Relaxed structures from a DFT study of the reaction Br* + H* → HBr(g) (recombinative desorption) at the two atoms of the upper terrace's last dimer (Si-Br and Si-H) on otherwise H-covered Si(001)-2×1 with rebonded SB steps

They can include metastable forms and reference structures, such as a clean host or a free molecule. Learned potentials proposed many of the starting structures, and made any amorphous part.

A slab (BrH91Si204), relaxed in r2SCAN+rVV10 with the first 128 atoms held:
296
Lattice="15.3748 0 0 0 30.7495 0 0 0 25" pbc="T T F"
H 1.922 0.789 6
H 5.766 0.789 6
H 9.609 0.789 6
H 13.453 0.789 6
H 1.922 3.055 6
H 5.766 3.055 6
H 9.609 3.055 6
H 13.453 3.055 6
H 1.922 4.633 6
H 5.766 4.633 6
H 9.609 4.633 6
H 13.453 4.633 6
H 1.922 6.899 6
H 5.766 6.899 6
H 9.609 6.899 6
H 13.453 6.899 6
H 1.922 8.476 6
H 5.766 8.476 6
H 9.609 8.476 6
H 13.453 8.476 6
H 1.922 10.742 6
H 5.766 10.742 6
H 9.609 10.742 6
H 13.453 10.742 6
H 1.922 12.32 6
H 5.766 12.32 6
H 9.609 12.32 6
H 13.453 12.32 6
H 1.922 14.586 6
H 5.766 14.586 6
H 9.609 14.586 6
H 13.453 14.586 6
H 1.922 16.164 6
H 5.766 16.164 6
H 9.609 16.164 6
H 13.453 16.164 6
H 1.922 18.43 6
H 5.766 18.43 6
H 9.609 18.43 6
H 13.453 18.43 6
H 1.922 20.007 6
H 5.766 20.007 6
H 9.609 20.007 6
H 13.453 20.007 6
H 1.922 22.273 6
H 5.766 22.273 6
H 9.609 22.273 6
H 13.453 22.273 6
H 1.922 23.851 6
H 5.766 23.851 6
H 9.609 23.851 6
H 13.453 23.851 6
H 1.922 26.117 6
H 5.766 26.117 6
H 9.609 26.117 6
H 13.453 26.117 6
H 1.922 27.695 6
H 5.766 27.695 6
H 9.609 27.695 6
H 13.453 27.695 6
H 1.922 29.961 6
H 5.766 29.961 6
H 9.609 29.961 6
H 13.453 29.961 6
Si 1.922 1.922 6.968
Si 5.766 1.922 6.968
Si 9.609 1.922 6.968
Si 13.453 1.922 6.968
Si 1.922 5.766 6.968
Si 5.766 5.766 6.968
Si 9.609 5.766 6.968
Si 13.453 5.766 6.968
Si 1.922 9.609 6.968
Si 5.766 9.609 6.968
Si 9.609 9.609 6.968
Si 13.453 9.609 6.968
Si 1.922 13.453 6.968
Si 5.766 13.453 6.968
Si 9.609 13.453 6.968
Si 13.453 13.453 6.968
Si 1.922 17.297 6.968
Si 5.766 17.297 6.968
Si 9.609 17.297 6.968
Si 13.453 17.297 6.968
Si 1.922 21.14 6.968
Si 5.766 21.14 6.968
Si 9.609 21.14 6.968
Si 13.453 21.14 6.968
Si 1.922 24.984 6.968
Si 5.766 24.984 6.968
Si 9.609 24.984 6.968
Si 13.453 24.984 6.968
Si 1.922 28.828 6.968
Si 5.766 28.828 6.968
Si 9.609 28.828 6.968
Si 13.453 28.828 6.968
Si 0 1.922 8.327
Si 3.844 1.922 8.327
Si 7.687 1.922 8.327
Si 11.531 1.922 8.327
Si 0 5.766 8.327
Si 3.844 5.766 8.327
Si 7.687 5.766 8.327
Si 11.531 5.766 8.327
Si 0 9.609 8.327
Si 3.844 9.609 8.327
Si 7.687 9.609 8.327
Si 11.531 9.609 8.327
Si 0 13.453 8.327
Si 3.844 13.453 8.327
Si 7.687 13.453 8.327
Si 11.531 13.453 8.327
Si 0 17.297 8.327
Si 3.844 17.297 8.327
Si 7.687 17.297 8.327
Si 11.531 17.297 8.327
Si 0 21.14 8.327
Si 3.844 21.14 8.327
Si 7.687 21.14 8.327
Si 11.531 21.14 8.327
Si 0 24.984 8.327
Si 3.844 24.984 8.327
Si 7.687 24.984 8.327
Si 11.531 24.984 8.327
Si 0 28.828 8.327
Si 3.844 28.828 8.327
Si 7.687 28.828 8.327
Si 11.531 28.828 8.327
Si 0 3.844 9.63
Si 3.843 3.844 9.63
Si 7.688 3.844 9.63
Si 11.531 3.844 9.63
Si 3.862 11.526 9.615
Si 7.667 11.527 9.616
Si 11.549 11.527 9.617
Si 15.355 11.526 9.616
Si 3.863 26.91 9.616
Si 7.668 26.911 9.616
Si 11.551 26.911 9.616
Si 15.355 26.911 9.616
Si 3.868 15.38 9.668
Si 7.662 15.38 9.668
Si 11.559 15.38 9.667
Si 15.351 15.38 9.669
Si 3.875 19.219 9.71
Si 7.654 19.218 9.71
Si 11.565 19.219 9.71
Si 15.342 19.218 9.711
Si 3.869 23.056 9.669
Si 7.662 23.056 9.669
Si 11.556 23.056 9.669
Si 15.35 23.056 9.669
Si 3.845 7.718 9.794
Si 7.685 7.718 9.794
Si 11.534 7.718 9.794
Si 15.373 7.718 9.794
Si 3.846 30.719 9.795
Si 7.685 30.719 9.795
Si 11.533 30.719 9.795
Si 15.373 30.719 9.795
Si 1.922 3.843 10.944
Si 5.766 3.843 10.944
Si 9.609 3.844 10.944
Si 13.453 3.843 10.944
Si 1.921 11.497 10.87
Si 9.607 11.501 10.873
Si 9.611 15.382 10.949
Si 1.922 26.94 10.869
Si 9.609 26.94 10.869
Si 5.763 11.579 10.957
Si 13.452 11.58 10.958
Si 1.922 15.381 10.954
Si 1.922 19.218 11.007
Si 9.611 19.22 11.003
Si 1.922 23.056 10.953
Si 9.609 23.055 10.953
Si 5.766 26.857 10.958
Si 13.453 26.857 10.958
Si 5.765 15.428 11.071
Si 13.454 15.428 11.073
Si 5.765 23.008 11.073
Si 13.453 23.008 11.073
Si 1.922 7.758 11.234
Si 5.765 7.777 11.244
Si 9.61 7.757 11.233
Si 13.453 7.777 11.245
Si 5.764 19.22 11.172
Si 13.454 19.218 11.174
Si 1.922 30.679 11.234
Si 5.766 30.659 11.245
Si 9.609 30.679 11.234
Si 13.453 30.659 11.245
Si 1.922 13.394 12.162
Si 9.612 13.401 12.167
Si 1.922 25.043 12.161
Si 9.609 25.043 12.161
Si 5.759 13.47 12.337
Si 13.455 13.47 12.338
Si 1.923 17.269 12.305
Si 9.615 17.269 12.298
Si 1.922 21.167 12.304
Si 9.609 21.167 12.304
Si 5.765 24.966 12.338
Si 13.453 24.966 12.338
Si 1.922 2.01 12.428
Si 5.766 2.003 12.426
Si 9.609 2.01 12.428
Si 13.453 2.003 12.426
Si 1.922 5.677 12.428
Si 5.765 5.684 12.426
Si 9.609 5.678 12.428
Si 13.453 5.684 12.426
Si 1.922 9.849 12.525
Si 9.611 9.849 12.525
Si 1.922 28.588 12.525
Si 9.609 28.588 12.526
Si 5.763 9.878 12.558
Si 13.454 9.879 12.559
Si 5.759 17.273 12.551
Si 13.455 17.272 12.557
Si 5.765 21.164 12.556
Si 13.453 21.164 12.557
Si 5.766 28.557 12.56
Si 13.453 28.557 12.559
Si -0.001 2.638 13.641
Si 3.845 2.638 13.641
Si 7.686 2.638 13.641
Si 11.533 2.638 13.641
Si -0.001 5.049 13.641
Si 3.845 5.049 13.641
Si 7.686 5.049 13.641
Si 11.533 5.049 13.641
Si 0.064 13.134 13.568
Si 3.779 13.133 13.571
Si 7.742 13.121 13.561
Si 11.474 13.132 13.572
Si 0.063 25.303 13.567
Si 3.781 25.303 13.567
Si 7.75 25.302 13.567
Si 11.469 25.302 13.567
Si 0.024 10.635 13.737
Si 3.819 10.635 13.738
Si 7.711 10.626 13.734
Si 11.509 10.633 13.738
Si 0.024 27.801 13.736
Si 3.82 27.802 13.736
Si 7.711 27.801 13.737
Si 11.507 27.801 13.737
Si 0.117 17.18 13.805
Si 3.728 17.179 13.808
Si 7.8 17.19 13.787
Si 11.418 17.18 13.804
Si 0.116 21.256 13.804
Si 3.728 21.255 13.804
Si 7.803 21.253 13.804
Si 11.415 21.254 13.805
Si 0.713 15.067 14.902
Si 3.134 15.067 14.907
Si 8.398 15.067 14.866
Si 10.825 15.065 14.9
Si 0.712 23.369 14.901
Si 3.132 23.369 14.9
Si 8.399 23.367 14.9
Si 10.819 23.368 14.9
H -0.001 2.112 15.039
H 3.845 2.112 15.039
H 7.687 2.112 15.039
H 11.532 2.112 15.039
H -0.001 5.575 15.039
H 3.844 5.575 15.039
H 7.687 5.576 15.039
H 11.532 5.575 15.039
Si 0.716 19.218 14.981
Si 3.13 19.218 14.982
Si 8.401 19.214 14.982
Si 10.816 19.216 14.983
H 0.04 10.143 15.146
H 3.804 10.141 15.146
H 7.726 10.144 15.146
H 11.491 10.141 15.147
H 0.039 28.293 15.146
H 3.804 28.293 15.146
H 7.727 28.292 15.146
H 11.492 28.292 15.146
H 0.225 15.067 16.314
H 3.618 15.066 16.319
H 11.268 15.07 16.325
H 0.227 23.369 16.313
H 3.617 23.369 16.313
H 7.914 23.367 16.313
H 11.304 23.368 16.313
H 0.221 19.218 16.391
H 3.624 19.219 16.392
H 7.901 19.205 16.388
H 11.31 19.215 16.392
Br 7.622 15.106 16.985
